Computed values

Compound; Symmetry; System; Functional; Remark; Result; expt.
Cr3V; Cmcm; -; r²SCAN; -; formation energy 0.13 eV per atom; -
Ge7S2SeTe4; Cm; Bi replacing Te (Bi_Te) (site 4 of 4), 1 out of 12; HSE; doubtful: it includes the strain energy of another functional's geometry; substitution energy 1.50 eV; -
Mg5CaAs4; P-3m1; -; SG4; -; computed band gap 0.92 eV; -
SrLiBO3; P2_1/c; -; HSE; -; "computed widest gap near the Fermi level 6.183 eV; computed gap between filled and empty levels 6.183 eV"; SrLiBO3 (P21/c): optical gap 5.81 eV (powder, Gd-doped phosphor study, sol-gel, diffuse reflectance)
Sc2Ni6B; Fm-3m; (111) surface, 13.0 Å film; HSE; -; computed band gap 0.00 eV; -
PtFe2Ta; I-4m2; -; GGA-PBEsol; -; magnetic moment 0.89 μB per atom; -
barium acetylide (BaC2); C2/c; (010) face, 7.1 Å thick film; r²SCAN; doubtful: the cells may differ in a second way, such as a distortion that only some of them made, so their differences needn't come from the stated change; surface energy 0.69 J/m²; -
TlCaBr3; -; Na replacing Ca (Na_Ca) in a sheet, 1 out of 6; r²SCAN; -; substitution energy 3.93 eV; -